Calculated properties

Formula; Symmetry; Case; Functional; Substitution energy E_sub [eV]
rock-salt GaTe; Fm-3m; P substituting for Te, 1 in 16; PET-OMat-S (machine-learned potential); 0.51